Computed values

Task: estimate the PBEsol result for the A step (close-packed, with a square microfacet) on the (111) surface of Ir in Fm-3m (unreconstructed, one layer high, from the vicinal (557) surface with terraces 13.3 Å wide).
Answer: lowering of the step energy by relaxation (per period) 142 meV, number of missing neighbours per period (within 3.25 Å, beyond the terraces') 2, step period 2.71 Å and step height 2.21 Å

Q: What does PBEsol give for the step edge parallel to [0-11] (vicinal tilt toward (100)) between (211) terraces of molybdenum (Mo) in Im-3m, #229 (unreconstructed, monatomic step, from vicinal (12 5 5), terrace width 15.3 Å)?
A: The lowering of the step energy by relaxation (per period) is 31 meV, the number of missing neighbours per period (within 3.25 Å, beyond the terraces') is 0.67, the step period is 4.42 Å and the step height is 1.28 Å.

Task: estimate the PBEsol result for the open step (edge ∥ [11-2]) on the (111) surface (N termination) of titanium(III) nitride (TiN) in Fm-3m, #225 (unreconstructed, one layer high, from the vicinal (153) surface with terraces 4.5 Å wide, second lowest-energy edge termination in PBEsol at midway chemical potentials, whose least coordinated atom is N with 2 neighbours, stoichiometric) (remark: may include a rearrangement that the flat terrace's cell can't make).
Answer: lowering of the step energy by relaxation (per period) -690 meV

Task: estimate the PBEsol result for the step along [1-10] on the (110) surface of WSi2 (C11b structure, unreconstructed, one layer high, from the vicinal (2 2 -1) surface with terraces 15.6 Å wide, lowest-energy edge termination in PBEsol at midway chemical potentials, whose least coordinated atom is Si with 5 neighbours, with 1 more Si atom per period than the crystal and its terraces would have).
Answer: lowering of the step energy by relaxation (per period) 64 meV, number of missing neighbours per period (within 3.13 Å, beyond the terraces') 4, step period 4.53 Å and step height 2.27 Å

Q: What does PBEsol give for the [001]-oriented step edge on the (110) face of wolfram (W) in Im-3m, #229 (unreconstructed, monatomic step, from vicinal (210), terrace width 6.7 Å)?
A: The lowering of the step energy by relaxation (per period) is 233 meV, the number of missing neighbours per period (within 3.28 Å, beyond the terraces') is 2, the step period is 3.16 Å and the step height is 2.23 Å.

Task: estimate the PBEsol result for the step along [010] on the Al-ended (100) surface of NiAl in Pm-3m (unreconstructed, one layer high, from the vicinal (401) surface with terraces 11.4 Å wide, lowest-energy edge termination in PBEsol at midway chemical potentials, whose least coordinated atom is Al with 8 neighbours, with 0.5 fewer Al atoms per period than the crystal and its terraces would have).
Answer: lowering of the step energy by relaxation (per period) 101 meV, number of missing neighbours per period (within 2.98 Å, beyond the terraces') 2, step period 2.86 Å and step height 2.86 Å

Task: estimate the PBEsol result for the [-12-10]-oriented step edge on the (10-10) face of elemental ruthenium (Ru) in P6_3/mmc, #194 (one-layer step derived from non-reconstructed vicinal (30-31), 12.7 Å terraces capped by a narrowly spaced plane pair, second most energetically favorable edge termination at the PBEsol level, its lowest-coordination site being Ru with 6 nearest neighbors).
Answer: lowering of the step energy by relaxation (per period) 305 meV, number of missing neighbours per period (within 3.15 Å, beyond the terraces') 3, step period 2.69 Å and step height 2.33 Å

Task: estimate the PBEsol result for the open [11-2] step on the (111) surface of cobalt disilicide (CoSi2) (CaF₂ structure, non-reconstructed, from vicinal (132) with monolayer steps separated by 7.5 Å terraces, complete Si–Co–Si sandwich on top, step-edge termination with the third lowest PBEsol energy midway between the Si-rich and Co-rich limits, fewest neighbors on Co (4), 1 fewer Si per edge repeat than bulk and terraces account for).
Answer: lowering of the step energy by relaxation (per period) 163 meV, number of missing neighbours per period (within 2.76 Å, beyond the terraces') 4, step period 6.51 Å and step height 3.07 Å

Task: estimate the PBEsol result for the step along [1-11] on the (110) surface of Nb in Im-3m (unreconstructed, one layer high, from the vicinal (6 5 -1) surface with terraces 14.8 Å wide).
Answer: lowering of the step energy by relaxation (per period) 143 meV, number of missing neighbours per period (within 3.41 Å, beyond the terraces') 2, step period 2.85 Å and step height 2.32 Å

Q: What does PBEsol give for the open [11-2] step on the (111) surface of aluminium (Al) in Fm-3m, #225 (unreconstructed, monatomic step, from vicinal (354), terrace width 11.4 Å)?
A: The lowering of the step energy by relaxation (per period) is 77 meV, the number of missing neighbours per period (within 3.41 Å, beyond the terraces') is 4, the step period is 4.92 Å and the step height is 2.32 Å.

Task: estimate the PBEsol result for the B step edge (close-packed, triangular microfacet) on the (111) face of nickel disilicide (NiSi2) (fluorite structure, unreconstructed, terrace ending in a whole Si-Ni-Si layer, one layer high, from the vicinal (553) surface with terraces 14.3 Å wide, third lowest-energy edge termination in PBEsol at midway chemical potentials, whose least coordinated atom is Si with 4 neighbours, with 1 more Si atom per period than the crystal and its terraces would have).
Answer: lowering of the step energy by relaxation (per period) 291 meV, number of missing neighbours per period (within 2.80 Å, beyond the terraces') 3.33, step period 3.81 Å and step height 3.11 Å

Q: What does PBEsol give for the [3-31]-oriented step edge on the (110) face of moly disilicide (MoSi2) (C11b structure, unreconstructed, one layer high, from the vicinal (3 2 -3) surface with terraces 5.6 Å wide)?
A: The lowering of the step energy by relaxation (per period) is 257 meV, the number of missing neighbours per period (within 3.13 Å, beyond the terraces') is 6, the step period is 7.82 Å and the step height is 2.26 Å.